Calculated properties

DFT-HSE06 predicts that Fe8SiO12 (space group P2_1/m) has a sizes of the largest moments within atomic spheres (Fe) of 3.94 μB and a sizes of the largest moments within atomic spheres (O) of 0.12 μB.
DFT-r2SCAN predicts that MgHfPd (space group P4/nmm) has a permittivity at 633 nm (ε1) of 2.8 and a permittivity at 633 nm (ε2) of 21.
r2SCAN+U gives CsCeNb2O7 (space group P4/mmm) a mean electron mass of 0.57 m_e.
DFT-r2SCAN gives Ag2CuInS4 (space group I-4) a volume of 22.0 Å³/atom.
DFT-r2SCAN predicts that Cs3WH7 (space group Fmm2) has a nearest neighbours (W–H) of 1.78 Å and a nearest neighbours (Cs–H) of 2.89 Å.
r2SCAN+rVV10 gives CsI2 (space group I4/mmm) a field gradient Vzz (Cs) of 2.12 ×10²¹ V/m², a field gradient's asymmetry (Cs) of 0.00, a quadrupole coupling size (Cs) of 0.176 MHz and a highest NQR line (Cs) of 0.038 MHz.
r2SCAN+rVV10 shifted to the HSE06 gap predicts that K2Mg2AsP (space group P4mm) has a refractive index at long wavelengths of 2.46, an electronic permittivity of 6.06, a refractive index at 589 nm of 2.73, a birefringence at long wavelengths of 0.036, a birefringence at 589 nm of 0.072 and an onset of direct absorption at 1 per μm of 2.36 eV.
DFT-r2SCAN predicts that Sc6Pt5 (space group Immm) has a plasma frequency of 3.62 eV, a rms Fermi velocity of 4.21 ×10⁵ m/s, a resistivity times mean free path of 17.7 ×10⁻¹⁶ Ω m², a lowest plasma frequency of 2.53 eV, a highest plasma frequency of 4.61 eV and a resistivity times mean free path along best axis of 11.6 ×10⁻¹⁶ Ω m².
DFT-HSE06 gives K3Na2SnP3 (space group Cmce) a theoretical least direct gap of 1.84 eV, a theoretical band gap with spin-orbit coupling of 1.83 eV and a theoretical least direct gap with spin-orbit coupling of 1.84 eV.
DFT-r2SCAN predicts that Ca2Ni2Ga (space group Immm) has a permittivity at 633 nm (ε1) of -3.4 and a permittivity at 633 nm (ε2) of 14.
DFT-r2SCAN gives YZr2Rh2 (space group I4/mmm) an interband ε2 (3 eV) of 15 and an interband ε2 (5 eV) of 12.
r2SCAN+rVV10 gives Ba3GaS4Br (space group Pnma) a mean Bader charge (Ba) of 1.51 e, a mean Bader charge (Ga) of 1.27 e, a mean Bader charge (S) of -1.25 e and a mean Bader charge (Br) of -0.80 e.
r2SCAN+U gives NpO2Cl2 (space group Pnma) a sizes of spin moments (with spin-orbit coupling, Np) of 0.71 μB.
DFT-r2SCAN gives Gd2RuSi2 (space group C2/m) a nearest neighbours (Ru–Si) of 2.38 Å and a nearest neighbours (Gd–Si) of 2.94 Å.
DFT-r2SCAN predicts that Ag3BiCd2O6 (space group C2/m) has an electrons per atom (filled shells, Cd 4d) of 9.9, a band centre from the Fermi level (filled shells, Cd 4d) of -6.91 eV, an electrons per atom (filled shells, O 2p) of 5.1 and a band centre from the Fermi level (filled shells, O 2p) of -3.08 eV.
r2SCAN+rVV10 gives C7H14N2O4 (space group P-1) an elastic constant (C45) of 2.3 GPa, an elastic constant (C46) of -1.0 GPa and an elastic constant (C56) of -0.6 GPa.
r2SCAN shifted to the HSE06 gap predicts that KAgAu2F8 (space group I-4) has a refractive index at 589 nm (across c) of 2.08 and a refractive index at 589 nm (along c) of 1.56.
r2SCAN + SOC gives CaWON2 (space group P1) a valence spin splitting of 1 meV, a conduction spin splitting of 19 meV and a conduction spin splitting coefficient α of 0.19 eV Å.
DFT-r2SCAN predicts that La7Ir2Te2 (space group Imm2) has a magnetisation of 0.013 T and a spin polarisation at Fermi level of 14 %.
r2SCAN+rVV10 predicts that C10H10MnN8O6 (space group P-1) has an electrons per atom (filled shells, N 2p) of 3.0, a band centre from the valence band top (filled shells, N 2p) of -5.40 eV, an electrons per atom (filled shells, H 1s) of 0.5 and a band centre from the valence band top (filled shells, H 1s) of -7.77 eV.
DFT-r2SCAN gives PdPt3Ga4 (space group R3) a mean Bader charge (Pd) of -0.43 e, a mean Bader charge (Pt) of -0.86 e and a mean Bader charge (Ga) of 0.76 e.
DFT-r2SCAN gives Na4CuAuP2 (space group C2/m) a volume of 20.2 Å³/atom.
r2SCAN shifted to the HSE06 gap gives AcBeGaO4 (space group I-4) an onset of direct absorption at 1 per μm of 5.48 eV, a theoretical onset above band gap of 0.14 eV, an onset of direct absorption at 10 per μm of 6.61 eV, a direct absorption at 589 nm of 0.00 per μm and an efficiency of an ideal solar cell 0.5 μm thick by direct absorption of 0.0 %.
DFT-r2SCAN predicts that YRuRhB2 (space group I-4m2) has an interband ε2 (3 eV) of 12 and an interband ε2 (5 eV) of 8.4.
DFT-r2SCAN gives CaZnIn4 (space group Cmcm) an energy of formation of -0.27 eV/atom.
r2SCAN+rVV10 gives C2H3KN8O2 (space group P-1) an elastic constant (C44) of 9.3 GPa, an elastic constant (C55) of 17.2 GPa, an elastic constant (C66) of 22.4 GPa, an elastic constant (C14) of -0.3 GPa, an elastic constant (C15) of 3.4 GPa and an elastic constant (C16) of -12.9 GPa.
DFT-r2SCAN gives Ni3Cu2Ga8 (space group Cmmm) a unscreened plasma energy of free electrons of 6.30 eV, a least unscreened plasma energy over polarisations of 5.73 eV, a lowest plasmon of 14.96 eV, a plasmonic quality −ε1/ε2 at 633 nm of 0.35, a sunlight absorbed by an opaque piece of 31 % and a daylight through a 10 nm film of 26 %.
r2SCAN+U gives NiPdO3 (space group R-3) a mean electron mass of 2.50 m_e.
DFT-r2SCAN gives Ba2RhPd3Sb4 (space group P-4m2) a width of hyperbolic range of 0.00 eV and a mean interband ε2 from 800 to 2500 nm of 28.
DFT-r2SCAN gives Na5PuS5 (space group C2/m) a distance to the next valence band of its spin of 0.00 eV.
r2SCAN+rVV10 predicts that K2GaAsI6 (space group R3) has a band centre from the valence band top (filled shells, As 4s) of -11.52 eV, an electrons per atom (filled shells, As 4p) of 2.8, an electrons per atom (filled shells, I 5p) of 5.3 and a band centre from the valence band top (filled shells, I 5p) of -3.00 eV.
DFT-r2SCAN predicts that Ti4ZnGe7 (space group I-4m2) has a resistivity times mean free path along worst axis of 68.9 ×10⁻¹⁶ Ω m².